compound; case; theory; remark; isotropic hyperfine coupling constant of ¹⁷⁷Hf [MHz]; ¹⁷⁷Hf dipolar HFC A_dip (A∥ = A_iso + 2A_dip) [MHz]
monoclinic hafnium(IV) oxide; tin on the hafnium site neighboring silicon on the hafnium site (Sn_Hf–Si_Hf), charge +1, spin 1/2, about C1 symmetry, nucleus: Hf with 7 O at 2.02 to 2.28 Å, 2.15 Å from the atom with the most spin; r²SCAN on HSE06 geometries; the isotropic part lacks core polarization; -12.6; 1.11